## C₄Si₃Ti (space group No. 156), uniaxially strained by +0.8% along [0001]
GFN1-xTB (tight binding) results
total energy per atom referenced to zero strain: 0.662 meV/atom
longitudinal stress in uniaxial tension (+) or compression (−): 2.374 GPa

## NaLiAu2F8 (space group C2/m), +3.6% biaxial strain in the (001) plane
r²SCAN results
total energy per atom referenced to zero strain: 7.618 meV/atom
mean biaxial stress (tension positive): 2.220 GPa

## BGaNSb (space group No. 156), ε_biax = +3.6% in the (0001) plane
PET-OMat-S (machine-learned potential) results
total energy per atom referenced to zero strain: 27.53 meV/atom
mean biaxial stress (tension positive): 7.244 GPa

## Na₂O₆TeTi (space group No. 146), (0001) in-plane biaxial strain of -2.4%, no out-of-plane cell relaxation
MACE-MPA-0 (machine-learned potential) results
total energy per atom referenced to zero strain: 13.30 meV/atom
mean biaxial stress (tension positive): -7.174 GPa

## rock-salt yttrium mononitride, ε_biax = +1.5% in the (001) plane
vdW-DF results
total energy per atom referenced to zero strain: 6.587 meV/atom
mean biaxial stress (tension positive): 4.562 GPa

## CdSeTeZn (space group No. 25), (001) in-plane biaxial strain of +3%, no out-of-plane cell relaxation
r²SCAN results
total energy per atom referenced to zero strain: 15.42 meV/atom
mean biaxial stress (tension positive): 2.865 GPa

## 8H-silicon carbide, ε_biax = +0.5% in the (0001) plane
r²SCAN results
total energy per atom referenced to zero strain: 0.957 meV/atom
mean biaxial stress (tension positive): 3.056 GPa

## SrAg6F8 (space group R-3), +3% uniaxial strain along [1-100]
PET-MAD-S 1.6 (machine-learned potential) results
total energy per atom referenced to zero strain: 0.262 meV/atom
longitudinal stress in uniaxial tension (+) or compression (−): 0.146 GPa